Calculated properties

| compound | space group | method | result |
|---|---|---|---|
| Sc4Cu3Ba3O12 | I4/mcm | r2SCAN+U | electric field gradient Vzz at Sc 0.95 ×10²¹ V/m²; EFG asymmetry (Sc) 0.69; Sc quadrupolar coupling constant CQ (absolute value) 5.04 MHz; highest pure quadrupole resonance frequency of scandium 1.03 MHz |
| Sn2TlKBr6 | R3 | r2SCAN+rVV10 | electric field gradient Vzz at K 1.10 ×10²¹ V/m²; EFG asymmetry (K) 0.00; K quadrupolar coupling constant CQ (absolute value) 1.61 MHz; highest pure quadrupole resonance frequency of potassium 0.803 MHz; electric field gradient Vzz at Tl 3.69 ×10²¹ V/m²; EFG asymmetry (Tl) 0.00 |
| PaLi2Cs2Te4 | C2/m | r2SCAN+rVV10 | electric field gradient Vzz at Cs -4.49 ×10²¹ V/m²; EFG asymmetry (Cs) 0.07; Cs quadrupolar coupling constant CQ (absolute value) 0.372 MHz; highest pure quadrupole resonance frequency of cesium 0.080 MHz; electric field gradient Vzz at Li -0.035 ×10²¹ V/m²; EFG asymmetry (Li) 0.54 |
| AlGaZnTe4 | I-4 | r2SCAN+rVV10 | electric field gradient Vzz at Zn 0.097 ×10²¹ V/m²; EFG asymmetry (Zn) 0.00; Zn quadrupolar coupling constant CQ (absolute value) 0.287 MHz; highest pure quadrupole resonance frequency of zinc 0.086 MHz; electric field gradient Vzz at Ga -0.176 ×10²¹ V/m²; EFG asymmetry (Ga) 0.00 |
| CrScTe4 | Imma | r2SCAN+rVV10 | electric field gradient Vzz at Sc -1.77 ×10²¹ V/m²; EFG asymmetry (Sc) 0.86; Sc quadrupolar coupling constant CQ (absolute value) 9.43 MHz; highest pure quadrupole resonance frequency of scandium 1.86 MHz; electric field gradient Vzz at Cr -1.28 ×10²¹ V/m²; EFG asymmetry (Cr) 0.57 |
| TiVMoO6 | P42nm | r2SCAN+U | electric field gradient Vzz at Ti -3.62 ×10²¹ V/m²; EFG asymmetry (Ti) 0.66; Ti quadrupolar coupling constant CQ (absolute value) 21.6 MHz; highest pure quadrupole resonance frequency of titanium 4.42 MHz; electric field gradient Vzz at V -6.98 ×10²¹ V/m²; EFG asymmetry (V) 0.31 |
| Fe2KCsS4 | C2 | r2SCAN+rVV10 | electric field gradient Vzz at Cs 4.48 ×10²¹ V/m²; EFG asymmetry (Cs) 0.42; Cs quadrupolar coupling constant CQ (absolute value) 0.371 MHz; highest pure quadrupole resonance frequency of cesium 0.078 MHz; electric field gradient Vzz at K -0.70 ×10²¹ V/m²; EFG asymmetry (K) 0.89 |
| Pd3Sr2Ge4Si | P-4m2 | r²SCAN | electric field gradient Vzz at Sr 2.72 ×10²¹ V/m²; EFG asymmetry (Sr) 0.74; Sr quadrupolar coupling constant CQ (absolute value) 20.1 MHz; highest pure quadrupole resonance frequency of strontium 3.19 MHz; electric field gradient Vzz at Si -3.92 ×10²¹ V/m²; EFG asymmetry (Si) 0.00 |
| TmK3Si2O7 | P6_3/mcm | r²SCAN | electric field gradient Vzz at Si 2.68 ×10²¹ V/m²; EFG asymmetry (Si) 0.20 |
| C17H16O4S | Cc | r2SCAN+rVV10 | electric field gradient Vzz at S -25.1 ×10²¹ V/m²; EFG asymmetry (S) 0.73; S quadrupolar coupling constant CQ (absolute value) 42.2 MHz; highest pure quadrupole resonance frequency of sulfur 22.9 MHz |
| PdCrO4 | I41md | r²SCAN | electric field gradient Vzz at Cr -5.95 ×10²¹ V/m²; EFG asymmetry (Cr) 0.16; Cr quadrupolar coupling constant CQ (absolute value) 21.6 MHz; highest pure quadrupole resonance frequency of chromium 10.8 MHz |
| ZnCa3ON2 | P4/mmm | r²SCAN | electric field gradient Vzz at Zn -20.9 ×10²¹ V/m²; EFG asymmetry (Zn) 0.00; Zn quadrupolar coupling constant CQ (absolute value) 61.7 MHz; highest pure quadrupole resonance frequency of zinc 18.5 MHz; electric field gradient Vzz at O -2.16 ×10²¹ V/m²; EFG asymmetry (O) 0.00 |
| SnRh | P6/mmm | r²SCAN | electric field gradient Vzz at Rh -6.70 ×10²¹ V/m²; EFG asymmetry (Rh) 0.93 |
| Sc4Se2S | Cmmm | r²SCAN | electric field gradient Vzz at Se -1.07 ×10²¹ V/m²; EFG asymmetry (Se) 0.35; electric field gradient Vzz at S -0.47 ×10²¹ V/m²; EFG asymmetry (S) 0.81; S quadrupolar coupling constant CQ (absolute value) 0.794 MHz; highest pure quadrupole resonance frequency of sulfur 0.438 MHz |
| Eu2Fe2Ge2C | C2/m | r²SCAN | electric field gradient Vzz at Eu -4.16 ×10²¹ V/m²; EFG asymmetry (Eu) 0.47; Eu quadrupolar coupling constant CQ (absolute value) 90.8 MHz; highest pure quadrupole resonance frequency of europium 26.2 MHz; electric field gradient Vzz at Fe -5.43 ×10²¹ V/m²; EFG asymmetry (Fe) 0.29 |
| copper selenate | C222_1 | r2SCAN+U | electric field gradient Vzz at Cu -19.7 ×10²¹ V/m²; EFG asymmetry (Cu) 0.10; Cu quadrupolar coupling constant CQ (absolute value) 105 MHz; highest pure quadrupole resonance frequency of copper 52.4 MHz; electric field gradient Vzz at Se -1.25 ×10²¹ V/m²; EFG asymmetry (Se) 0.04 |
| CoSrGe3 | I4mm | r²SCAN | electric field gradient Vzz at Sr 1.20 ×10²¹ V/m²; EFG asymmetry (Sr) 0.00; Sr quadrupolar coupling constant CQ (absolute value) 8.87 MHz; highest pure quadrupole resonance frequency of strontium 1.48 MHz; electric field gradient Vzz at Co -0.62 ×10²¹ V/m²; EFG asymmetry (Co) 0.00 |
| MoLiO2 | R-3m | r2SCAN+U | electric field gradient Vzz at Li 0.083 ×10²¹ V/m²; EFG asymmetry (Li) 0.05; Li quadrupolar coupling constant CQ (absolute value) 0.080 MHz; highest pure quadrupole resonance frequency of lithium 0.040 MHz; electric field gradient Vzz at Mo 0.99 ×10²¹ V/m²; EFG asymmetry (Mo) 0.49 |
| Hg2BiRbBr8 | P-1 | r2SCAN+rVV10 | electric field gradient Vzz at Rb -3.31 ×10²¹ V/m²; EFG asymmetry (Rb) 0.44; Rb quadrupolar coupling constant CQ (absolute value) 10.7 MHz; highest pure quadrupole resonance frequency of rubidium 5.51 MHz; electric field gradient Vzz at Bi -14.2 ×10²¹ V/m²; EFG asymmetry (Bi) 0.44 |
| C14H14Cl2CuN2O | P2_1 | r2SCAN+rVV10 | electric field gradient Vzz at Cu -15.0 ×10²¹ V/m²; EFG asymmetry (Cu) 0.83; Cu quadrupolar coupling constant CQ (absolute value) 80.0 MHz; highest pure quadrupole resonance frequency of copper 44.4 MHz; electric field gradient Vzz at O -13.4 ×10²¹ V/m²; EFG asymmetry (O) 0.53 |
| In15Sc4Y | P4/mmm | r²SCAN | electric field gradient Vzz at Y 1.40 ×10²¹ V/m²; EFG asymmetry (Y) 0.00 |
| CaOBr2 | Cm | r²SCAN | electric field gradient Vzz at Ca 2.94 ×10²¹ V/m²; EFG asymmetry (Ca) 0.18; Ca quadrupolar coupling constant CQ (absolute value) 2.90 MHz; highest pure quadrupole resonance frequency of calcium 0.620 MHz; electric field gradient Vzz at O 23.2 ×10²¹ V/m²; EFG asymmetry (O) 0.01 |
| RuNb2Hf2 | I4/mmm | r²SCAN | electric field gradient Vzz at Hf -3.22 ×10²¹ V/m²; EFG asymmetry (Hf) 0.00; Hf quadrupolar coupling constant CQ (absolute value) 263 MHz; highest pure quadrupole resonance frequency of hafnium 56.3 MHz; electric field gradient Vzz at Nb 4.44 ×10²¹ V/m²; EFG asymmetry (Nb) 0.00 |
| WHf6Sb2 | P-62m | r²SCAN | electric field gradient Vzz at W 17.1 ×10²¹ V/m²; EFG asymmetry (W) 0.00; electric field gradient Vzz at Sb -0.96 ×10²¹ V/m²; EFG asymmetry (Sb) 0.00; Sb quadrupolar coupling constant CQ (absolute value) 12.6 MHz; highest pure quadrupole resonance frequency of antimony 3.79 MHz |